Simulation summary

| Compound | Space group | System | Method | Remark | Result | measured |
|---|---|---|---|---|---|---|
| Ge6SiSn | R3, No. 146 | neutral V_Sn, 32-atom cell, from the pure elements | PET-MAD-S 1.6 (machine-learned potential) | - | energy of formation 2.0 eV | - |
| La2YIn3Se6 | C2/m | - | PBEsol | - | electron band mass 0.68 m_e | - |
| O4ScV | Cmcm, No. 63 | Hf_V, 1 in 6 | r2SCAN+rVV10 | - | ΔE_sub 1.1 eV | - |
| B2NbV | I4_1md, No. 109 | - | r2SCAN+D3(BJ) | doubtful: it includes the strain energy of another functional's geometry | mixing enthalpy with respect to I41/amd VB and I41/amd NbB 54.20 meV/atom | - |
| (010)-oriented MoTa surface | C2/m, No. 12 | 6.8 Å film | HISS+SOC | - | electronic DOS in a window of about ±0.2 eV centered on the Fermi energy 0.640 states/eV per atom | - |
| RhCo3Ni2Al6 | C2/m | (001) surface, 18.3 Å film | HSEsol | - | magnetic moment per atom 0.3 μB/atom | - |
| Ba2O4Sc | I4/mmm, No. 139 | - | r2SCAN | - | cell volume per atom 17 Å^3/atom | - |
| Cu4RhZn5 | P4/mmm, No. 123 | - | BEEF-vdW | doubtful: it includes the strain energy of another functional's geometry | formation energy -0.1 eV per atom | - |
| BaO3Ti | C222_1, No. 20 | Sc_Ti (site 2 of 2), 1 in 6 | vdW-DF-C09 | - | calculated widest DOS gap near the Fermi level E_F 2.224 eV; calculated electronic gap between occupied and empty levels 0.000 eV | BaO3Ti (perovskite): band gap 3.2 eV (approximate, undoped) |
| (001)-oriented La2NiY surface | Pnma, No. 62 | 9.4 Å film | LDA | doubtful: it includes the strain energy of another functional's geometry | surface energy γ 1.0 J m-2 | - |
| Y5PtZn4 | P4/mmm | (101) surface, 13.8 Å film | PBEsol | - | calculated energy gap 0.0 eV | - |
| Mo3SSe7W | P3m1, No. 156 | neutral V_Se (site 2 of 7), 36-atom cell, from the pure elements | PET-OMat-S (machine-learned potential) | doubtful: it includes the strain energy of another functional's geometry | energy of formation 2.9 eV | - |
| (100)-oriented La2MgY surface | I-4m2, No. 119 | 7.4 Å film | HSE06 | - | electronic DOS in a window of about ±0.2 eV centered on the Fermi energy 1.061 states/eV per atom | - |
| Fr2AgTlI6 | Fm-3m | Mg substituting for Tl, 1 in 4 | SCAN+rVV10 | doubtful: it includes the strain energy of another functional's geometry | ΔE_sub -1.7 eV | - |
| MgPbSSe | P-6m2 | (11-20) surface, 4.0 Å film | HISS | - | calculated E_g^dir 3.014 eV | - |
| (110)-oriented L21 AlNi2Sc surface | - | 8.5 Å film | optB86b-vdW | - | E_vac − E_F 4.0 eV | - |
| CuO3Sr2 | Immm, No. 71 | Pb_Sr, 1 in 10 | MACE-MPA-0 (machine-learned potential) | - | ΔE_sub 3.7 eV | - |
| FeGa5Zr | P4/mmm, No. 123 | neutral V_Fe, 28-atom cell, from the pure elements | HSE06 | doubtful: it includes the strain energy of another functional's geometry | energy of formation -0.7 eV | - |
| Al4MoTi | I-4m2, No. 119 | neutral V_Mo, 48-atom cell, from the pure elements | HSE06 | doubtful: it includes the strain energy of another functional's geometry | energy of formation 0.3 eV | - |
| Ni2Sc2Si | C2/c, No. 15 | - | HSE06 | - | electronic DOS in a window of about ±0.2 eV centered on the Fermi energy 0.451 states/eV per atom | - |
| (110)-oriented AsCoMg surface | Pnma, No. 62 | 10.1 Å film | MACE-MPA-0 (machine-learned potential) | - | surface energy γ 1.2 J m-2 | - |
| Ba2O5PbSr | P-42m, No. 111 | - | HSE06 | - | calculated energy gap 1.8 eV | - |
| NbPtS2Se2 | Pm | sheet, 1 layer | HSE06+D3(BJ) | - | calculated energy gap 0.0 eV | - |
| Ba2CaSr3 | Amm2, No. 38 | - | HISS | - | B_0 10 GPa | - |
| CdPbSe2 | C2/m, No. 12 | Al_Pb (site 1 of 2), 1 in 12 | r2SCAN | - | a-axis length 7.220 angstrom; lattice constant b 4.204 angstrom; unit-cell parameter c 27.26 angstrom; mean distance between the dopant and its 6 nearest neighbours 2.645 angstrom; per-atom volume change ΔV/V_0 -1.132 % | - |
| BiPd2 | P-62m, No. 189 | - | HSE06 | - | electronic DOS in a window of about ±0.2 eV centered on the Fermi energy 0.472 states/eV per atom | - |
| CoTe | P4/nmm, No. 129 | two-dimensional crystal, 3 layers | r2SCAN+rVV10 | - | energy of cleavage 0.6 J m-2 | - |
| Au4BiInSb2 | I4/mmm, No. 139 | Pb_Bi, 1 in 4 | r2SCAN | - | ΔE_sub -0.2 eV | - |
| HfN3Ti2 | P4/nmm, No. 129 | S_N (next to 6 Ti), 1 in 24 | PBEsol | doubtful | ΔE_sub 2.1 eV | - |
| (11-20)-oriented Cu4Ga2ScZr surface | P-6m2, No. 187 | 10.4 Å film | BEEF-vdW | - | electronic DOS in a window of about ±0.2 eV centered on the Fermi energy 0.677 states/eV per atom | - |
| Nb2O8TaV | P2/m, No. 10 | Sc_Nb, 1 in 4 | r2SCAN+rVV10 | doubtful: it includes the strain energy of another functional's geometry | ΔE_sub -3.5 eV | - |
| Co3IrPt2Ti2 | C2/m, No. 12 | - | MACE-MPA-0 (machine-learned potential) | - | shear modulus (VRH average) 125.2 GPa; E_VRH 320.2 GPa; highest zone-center phonon frequency of the computed cell 271.4 cm-1; mixing enthalpy with respect to R-3m Ti2Co3Ir3 and R-3m Ti2Co3Pt3 -2.948 meV/atom; VRH Poisson's ratio 0.279; polycrystalline longitudinal sound velocity 5.598 km/s | - |